DFT results

r2SCAN shifted to the HSE06 gap run on BaNbVO6 (space group P3) finished: refractive index at long wavelengths = 2.08, electronic permittivity = 4.32, refractive index at 589 nm = 2.15, birefringence at long wavelengths = 0.216, birefringence at 589 nm = 0.250, Abbe number = 21
HSE06 run on DyCsS₂ (space group R3̄m) (remark: 4f levels left out) finished: calculated least direct gap = 3.62 eV
r2SCAN shifted to the HSE06 gap run on Zn4O(AsO4)2 (space group P21/c) finished: refractive index at long wavelengths = 1.82, electronic permittivity = 3.31, refractive index at 589 nm = 1.85, birefringence at long wavelengths = 0.009, birefringence at 589 nm = 0.009, Abbe number = 39
r2SCAN run on ThCe₂Ca₃N₆ (space group C2/m) finished: elastic constant (C44) = 60.2 GPa, elastic constant (C55) = 83.0 GPa, elastic constant (C66) = 86.0 GPa, elastic constant (C15) = 3.4 GPa, elastic constant (C25) = 14.6 GPa, elastic constant (C35) = 21.2 GPa
r2SCAN+rVV10 shifted to the HSE06 gap run on ZrTl₄S₄ (space group P1̄) finished: refractive index at long wavelengths = 3.05, electronic permittivity = 9.28, refractive index at 589 nm = 3.59, birefringence at long wavelengths = 0.070, birefringence at 589 nm = 0.109, onset of direct absorption at 1 per μm = 2.31 eV
r2SCAN run on Au₂GeBi (space group Pmmn) finished: electrons per atom (filled shells, Bi 6s) = 1.9, band centre from the Fermi level (filled shells, Bi 6s) = -11.05 eV, electrons per atom (filled shells, Bi 6p) = 3.2, band centre from the Fermi level (filled shells, Bi 6p) = -3.23 eV
r2SCAN run on AlGaSr₄ (space group P4/mmm) finished: magnetisation = 0.002 T, spin polarisation at Fermi level = -4 %
r2SCAN+rVV10 run on Ca₆As₂PN (space group P2₁/c) finished: electron effective mass = 0.40 m_e
r2SCAN run on NbPt9Zn2 (space group P4/mmm) finished: formation energy = -0.53 eV/atom
r2SCAN+rVV10 run on Cs3PaCl7 (space group Cm) finished: mean Bader basin volume (Cs) = 38.6 Å³, mean Bader basin volume (Pa) = 19.3 Å³, mean Bader basin volume (Cl) = 34.3 Å³
r2SCAN run on Sn₂CoSc₃ (space group Pnma) finished: nearest neighbours (Co–Sn) = 2.59 Å, nearest neighbours (Sc–Co) = 2.63 Å
r2SCAN run on CaC₂O₄ (space group C2/m) finished: bulk over shear modulus = 3.45, longitudinal sound speed = 5.89 km/s, transverse sound speed = 2.69 km/s, mean sound speed = 3.04 km/s, Debye temperature = 362 K, minimum lattice thermal conductivity = 1.0 W/(m K)
r2SCAN run on CeCm₄O₁₀ (space group I4/mmm) finished: mean Bader basin volume (Ce) = 14.9 Å³, mean Bader basin volume (Cm) = 15.0 Å³, mean Bader basin volume (O) = 12.4 Å³
r2SCAN run on RuNi₂Cr (space group Pmmn) finished: elastic constant (C11) = 364 GPa, elastic constant (C12) = 118 GPa, elastic constant (C13) = 113 GPa, elastic constant (C22) = 331 GPa, elastic constant (C23) = 145 GPa, elastic constant (C33) = 373 GPa
r2SCAN run on GaZnNi₂ (space group P4/mmm) finished: quadrupole coupling size (Zn) = 1.83 MHz, highest NQR line (Zn) = 0.549 MHz, field gradient Vzz (Ga) = -0.76 ×10²¹ V/m², field gradient's asymmetry (Ga) = 0.00, quadrupole coupling size (Ga) = 3.14 MHz, highest NQR line (Ga) = 1.57 MHz
r2SCAN run on Au₅Pd₆Hf (space group Cmmm) finished: interband ε2 (0.5 eV) = 56, interband ε2 (0.75 eV) = 44, interband ε2 (1 eV) = 27, interband ε2 (1.25 eV) = 26, interband ε2 (1.5 eV) = 26, interband ε2 (2 eV) = 24